ωB97X-D3(BJ) predicts that gaseous ZnMe(OH)⁺ (doublet, cation of: hydroxo(methyl)zinc) has a distance between the zinc and carbon atoms of 2.163 angstrom, a distance between the zinc and oxygen atoms of 1.755 angstrom and a θ_C-Zn-O of 178 deg. DFT (r2SCAN) predicts that the (Si(Ga) + H(i)) complex in gallium(III) nitride (GaN) (most favourable atomic arrangement for each defect charge) (remark: not checked against measurements) has a V_rel (q = 0) of -2.5 Å^3, a biaxial strain coefficient of the formation energy, (001) plane, tensile strain positive, charge state q = 0 of 79 meV/%, a rate of change of the formation energy with uniaxial-stress tensile strain along [100], q = 0, lowest value over orientations of 9 meV/% and a strain sensitivity of the defect formation energy under [100] uniaxial tensile stress, signed maximum over orientations (q = 0) of 35 meV/%. rev-vdW-DF2 predicts that (CH3)3CNH2/Cu(111) (remark: this method missed its lab check on binding energies) has a Gibbs free energy change on adsorption (harmonic) at 200 °C and 10 Pa of 0.39 eV, a Gibbs free energy change on adsorption (harmonic) at 300 °C and 10 Pa of 0.65 eV and a Gibbs free energy change on adsorption (harmonic) at 400 °C and 10 Pa of 0.90 eV. ωB97M-V/SMD//B3LYP-D4 gives Si(NHSiH3)2(OH)-NHSiH3 in water (unreacted, with the bond to be attacked shown as a dash) a Wiberg bond index (WBI) for the Si-N bond to the departing group of 0.75, a q_IAO(central Si) of 1.81 e, a partial charge on the leaving nitrogen from intrinsic atomic orbital analysis of -1.20 e, a HOMO eigenvalue of -9.811 eV and a LUMO energy (may be a diffuse state) of 0.802 eV. LAK on r2SCAN geometries predicts that an O atom (bonded to 3 In and 1 Ga; 3.23 Å from the defect) at an O vacancy holding one H (charge -1; as H on metal; the missing O was bonded to 1 In, 1 Ga and 1 Zn; nearest metals In at 1.9 Å, Ga at 2.1 Å, Zn at 2.1 Å, Ga at 2.8 Å and Ga at 3.2 Å) in amorphous InGaZnO4 (a-InGaZnO4) (remark: such values missed their lab check; a learned potential made the glass; it may ionize in a larger cell; metals trap two of the electrons, and in HSE06 such forms are almost never as stable as charge +1) has a ¹⁷O quadrupole coupling C_Q (eQV_zz/h) of 2.20 MHz. harmonic transition-state theory on RPBE//rev-vdW-DF2 gives the reaction CH3CH(CH3)NCCH3* → CH3C(CH3)NCCH3* + H* on Al-terminated θ-CuAl2(001) a log10 k_fwd (s⁻¹) at 200 °C of 4.3, a log10 k_fwd (s⁻¹) at 300 °C of 5.7, a log10 k_fwd (s⁻¹) at 400 °C of 6.7 and a log10 of the reverse rate constant in s⁻¹ at 300 °C, per site at unit coverages of 7.6. RPBE on rescaled r2SCAN geometries gives an extra O atom in amorphous W4N (mean over cells, most stable site half filled in equilibrium with ideal triplet O2 gas) (remark: not checked against measurements; the glass itself settled at a site, which makes this unsure; a most stable site has a host atom moved to another place, and a lower one may have been missed; a learned potential made the glass) a log₁₀(p/bar) of the gas at 25 °C of -64.4, a log₁₀(p/bar) of the gas at 100 °C of -49.5 and a log₁₀(p/bar) of the gas at 400 °C of -23.2. hybrid DFT (HSE06) predicts that C-site vanadium in 3C-silicon carbide (+3 charge state, V relaxes to an interstitial-like position next to the vacated site) has an on-site force constant of V along the softest direction of 26.3 eV/Å², a V self-force constant in the principal direction of intermediate stiffness of 31.8 eV/Å² and an on-site force constant of V along the stiffest direction of 31.8 eV/Å². r2SCAN with HSE06 band edges predicts that an Ag(i) center in beta-molybdenum disilicide (remark: an unsure finite-size correction; a charge may not be stable; a lower state may be missing; less sure for a partly filled d or f shell; this method missed its lab check) has a transition level ε(+/-) measured from the VBM of 0.45 eV and a transition level ε(+/-) measured down from the CBM of 0.09 eV. DLPNO-CCSD(T)/CBS//B3LYP-D4 plus ωB97M-V/SMD solvation gives the oxidation of the Ge–Ge bond in the germanium cluster model GeH2(GeH3)–GeH3 by HO2⁻ in aqueous solution (concerted oxidation with 3 additional explicit waters, etchant concentration 1 mol L⁻¹) (remark: this method missed its lab check; the change with temperature is unreliable; ωB97M-V's barriers for Ge and SiGe are far above those from measured etch rates) a decadic logarithm of the Eyring–Polanyi rate per bond in s⁻¹ at 80 °C with etchant at 1 mol dm⁻³ of -5.4. DFT (PBEsol) predicts that wurtzite AlN:C,O (2.08% C and 2.08% O on an anion-site basis) (fully relaxed Al48CN46O supercell) has a static k value perpendicular to the c-axis at fixed strain of 8.26 and a static dielectric tensor component ε33 at fixed strain of 10.42. r2SCAN-D4//ωB97X-D3(BJ) predicts that the gas-phase dissociative electron attachment e⁻ + GeMe2(NH2) → GeMe(NH2) + CH3⁻ (remark: not checked against measurements) has a reaction threshold energy from thermochemistry at 0 K of 1.59 eV. r2SCAN+rVV10 gives Ag adatom on free-standing 1H-phase MoS2 monolayer with three missing S columns about a single ring (remark: this method missed its lab check) a binding strength at the deepest site, measured from the isolated atom (positive if bound) of 3.34 eV, an ETS − E_free atom for penetration through the sheet of -0.93 eV, an energy at the most stable site relative to bulk Ag of -0.18 eV, a transition-state energy for passing through the sheet, relative to bulk Ag of 2.24 eV, a ΔE_min (ref. adatom on pristine sheet) of -2.47 eV and an energy at the through-sheet saddle point with respect to an adatom on the defect-free sheet of -0.06 eV. r2SCAN+rVV10 predicts that Al2Cl6 adsorbed on α-cristobalite SiO2(101) with 4.9 single silanols per nm² (coverage 0.61 per nm², intact) (remark: partly dissociated, with a bond stretched by over 18%; at best metastable, as a reacted form is lower in r2SCAN+rVV10) has a substrate deformation energy E_def,sub of 0.71 eV, a distortion energy of the adsorbate, E_dist,ads of 1.58 eV, an interaction energy between the deformed adsorbate and the deformed surface of -3.66 eV and a nonlocal dispersion component of E_ads of -0.43 eV. transition-state theory on rev-vdW-DF2//r2SCAN+rVV10 predicts that the reaction Ru(tmm)(CO)3 → Ru(tmm)(CO)2* + CO (Ru(tmm)(CO)3 = tricarbonyl(trimethylenemethane)ruthenium) at a full inhibitor layer of CF3COOH (bound by CF3COOH + NH2* → C2O2F3* + NH3; 3.4 per nm²) on amorphous Si3N4 film surface with NH2 and NH site densities of 4.3 and 4.3 nm⁻², respectively (in-plane cell area 1.16 nm², pressure of the gas 10 Pa) (remark: not checked against measurements; its edge-sharing tetrahedra may be unusually reactive; one patch of a glass that a learned potential made; the slab has a lower form; with estimated vibrations) has a log10 of net reaction events per site per second at 150 °C, disregarding competing reactions of -24.6, a log10 of net reaction events per site per second at 250 °C, disregarding competing reactions of -19.9 and a log10 of net reaction events per site per second at 350 °C, disregarding competing reactions of -16.7. ωB97X-D3(BJ) gives gaseous VCl3(SMe) (name: trichloro(methanethiolato)vanadium) a min. V-Cl distance (centre to ligand) of 2.134 angstrom, a max. central atom-ligand distance d(V-Cl) of 2.139 angstrom, a distance between the vanadium and sulfur atoms of 2.142 angstrom, a minimum Cl-V-Cl angle of 112 deg, a θ_max(Cl–V–Cl) of 115 deg and a smallest Cl–V–S valence angle of 104 deg. scalar-relativistic r2SCAN gives the isolated neutral Ru–Au diatomic system (lowest-energy state found, zero impact parameter, as a function of c.m. collision energy) (remark: not checked against measurements) a minimum interatomic separation R_min in a collision at 1000 eV of 0.738 angstrom and a minimum interatomic separation R_min in a collision at 3000 eV of 0.542 angstrom. r2SCAN-D4//ωB97X-D3(BJ) gives the gas-phase dissociation AsOBr → AsBr + O (remark: not checked against measurements) an energy required to break the bond at T = 0 K of 5.16 eV. r2SCAN+rVV10 predicts that the reaction O-H* + SiH2Cl2 → O-SiH2Cl* + HCl (first ligand exchange) on Si(100)-(2×1), with one OH and one H on each dimer, and every OH on the same side of the row (1.18 nm² cell) (remark: this method missed its lab check on barriers) has an E(TS) − E(adsorbed reactants) of 0.45 eV, a transition-state energy relative to the separated reactants of -0.03 eV, a ΔE‡_rev (adsorbed products → TS) of 0.61 eV and an overall energy barrier including desorption (largest rise from any state to a subsequent one) of 0.45 eV. DFT (r2SCAN) gives an In atom (bonded to 5 O; 2.71 Å from the defect) at interstitial H (charge +1; as a hydroxyl; nearest metals In at 2.5 Å, Zn at 2.5 Å, In at 2.7 Å, In at 2.7 Å and Zn at 2.7 Å) in amorphous phase of In-Ga-Zn-O with 1:1:2 cation stoichiometry (remark: not checked against measurements; a learned potential made the glass; without the cell's charged background, about 0.2 eV higher per unit of positive charge; with the core hole its sign may differ) an In 1s XPS binding energy shift (initial-state approximation) referenced to the mean of all In sites in the defect-free film of 0.04 eV and an In 1s binding energy shift without final-state effects, relative to the same atom in the absence of the defect of 0.38 eV. r2SCAN+rVV10 predicts that wz-GaN with a cation-site B concentration of 12.5% (zero stress, one Ga42B6N48 special quasirandom structure (SQS)) (remark: not checked against measurements) has a piezoelectrically stiffened longitudinal sound velocity along the c axis of 8.29 km s⁻¹. DFT (LDA) gives wz-GaN with a cation-site In concentration of 8.33% ((0001)-oriented film at +2% biaxial strain, single Ga44In4N48 special quasirandom structure) (remark: not checked against measurements) a cell length a of 3.245 angstrom and a lattice parameter c of 5.129 angstrom. DFT (PBEsol) gives the monoclinic P21/c phase of Hf0.5Zr0.5O2 with 3.12 cat.% Ge and an uncompensated O-vacancy site fraction of 3.12% (zero stress, one Zr16Hf15GeO62 special quasirandom structure (SQS)) (remark: not checked against measurements) a shortest axis of the pseudocubic unit cell of 5.115 angstrom, a second-longest pseudocubic lattice parameter of 5.179 angstrom and a longest pseudocubic lattice parameter of 5.301 angstrom. ωB97M-V//ωB97X-D3(BJ) gives gaseous GaMe(CH2tBu) (name: methyl(neopentyl)gallium) (remark: not checked against measurements) an adiabatic ionization energy (AIE) of 5.58 eV. HSE06 on r2SCAN geometries gives an In atom (bonded to 5 O; 3.73 Å from the defect) at interstitial H (charge -1; as H on metal; nearest metals Zn at 1.6 Å, In at 1.8 Å, In at 3.0 Å, Ga at 3.2 Å and In at 3.2 Å) in amorphous phase of In-Ga-Zn-O with 4:1:1 cation stoichiometry (remark: such values missed their lab check, which had only other elements; a learned potential made the glass; usually not the lowest form at this charge) a QCC C_Q for In-115 of 119 MHz. B2GP-PLYP-D3(BJ)//ωB97X-D3(BJ) predicts that the gas-phase electron-impact dissociative ionization e + HfClBr3 → HfBr3⁺ + Cl + 2e (remark: not checked against measurements) has a reaction threshold energy from thermochemistry at 0 K of 12.77 eV. DFT (PBEsol) gives Br5C2La4 in #71 (r2SCAN-optimized geometry with lattice parameters a < b < c) (remark: without dispersion, so weakly bound layers or chains may lie too far apart) a ballistic conductance per unit area across the (001) plane of 0.0130 ×10¹⁵ S/m², a ballistic conductance per unit area across the (100) plane of 0.191 ×10¹⁵ S/m², a ballistic conductance per unit area across the (010) plane of 0.0556 ×10¹⁵ S/m², a ballistic conductance per unit area across the (110) plane of 0.172 ×10¹⁵ S/m², a ballistic conductance per unit area across the (101) plane of 0.186 ×10¹⁵ S/m² and a ballistic conductance per unit area across the (011) plane of 0.0509 ×10¹⁵ S/m². hybrid DFT (HSE06) predicts that the (v(O) + v(O)) complex in theta-aluminium oxide in #12 (most favourable atomic arrangement for each defect charge) (remark: the supercell may bias an open shell's anisotropy; its two charges lie on unlike sites or axes; not checked against measurements) has a thermodynamic transition level ε(0/-1) relative to the valence band maximum at a hydrostatic volumetric strain of -1.5% of 6.426 eV, a thermodynamic transition level ε(0/-1) relative to the valence band maximum at a hydrostatic volumetric strain of +1.5% of 6.328 eV, an ε(0/-1) − E_VBM at -2% biaxial (001) strain of 6.549 eV, an ε(0/-1) − E_VBM at +2% biaxial (001) strain of 6.199 eV, a defect level E(0/-1) − Ev, uniaxially stressed along [100] to -1% strain of 6.360 eV and a defect level E(0/-1) − Ev, uniaxially stressed along [100] to +1% strain of 6.400 eV. transition-state theory on rev-vdW-DF2//r2SCAN+rVV10 predicts that the reaction Ru(tmm)(CO)3 → C7H5O3Ru* + H* (by C-H scission; Ru(tmm)(CO)3 = tricarbonyl(trimethylenemethane)ruthenium) at a full inhibitor layer of methanesulfonic acid (bound by MeSO3H → CH3SO3* + ½ H2; 5.7 per nm²), less one molecule per cell, on bare ruthenium(0001) (in-plane cell area 1.57 nm², pressure of the gas 10 Pa) (remark: not checked against measurements; assumes that the H is carried off; the inhibitors move aside, over an unknown barrier; with estimated vibrations) has a log10 of net reaction events per site per second at 150 °C, disregarding competing reactions of -23.6, a log10 of net reaction events per site per second at 250 °C, disregarding competing reactions of -19.3 and a log10 of net reaction events per site per second at 350 °C, disregarding competing reactions of -16.4. DFT (LDA) predicts that wurtzite Al0.67Sc0.33N with Ga on 8.33% of the cation sites ((0001) film at +1% biaxial strain, one quasi-random Al28Sc16Ga4N48 cell) (remark: not checked against measurements) has a cell length a of 3.280 angstrom and a lattice parameter c of 4.873 angstrom. LAK on r2SCAN geometries gives an O atom (bonded to 3 In and 1 Ga; 3.86 Å from the defect) at interstitial H (charge +1; as a hydroxyl; nearest metals In at 2.6 Å, Zn at 2.7 Å, In at 2.7 Å, Ga at 2.7 Å and In at 2.8 Å) in amorphous phase of In-Ga-Zn-O with 3:1:1 cation stoichiometry (remark: such values missed their lab check; a learned potential made the glass) a ¹⁷O quadrupole coupling C_Q (eQV_zz/h) of 3.00 MHz. harmonic transition-state theory on r2SCAN+rVV10//rev-vdW-DF2 predicts that the reaction RhCp(CO)2* → Rh(cyclo[CCHCHCHCH])(CO)2* + H* on Rh(111) (remark: the same calculation in rev-vdW-DF2 missed its lab check on barriers; a ligand is bound by another atom than usual; it probably has a faster way to split; the slab's lower magnetic state isn't used) has a log10 of the reverse rate constant in s⁻¹ at 300 °C, per site at unit coverages of 0.3.